{"compound": "CuAgO4", "space_group": "Imma, no. 74", "method": "DFT (PBEsol)", "volume [Å³ per atom]": 12.7}
{"compound": "Al2GaSb3(010) surface", "space_group": "Imm2, no. 44", "system": "13.0 Å thin film", "method": "DFT-LDA", "theoretical band gap [eV]": 0.56}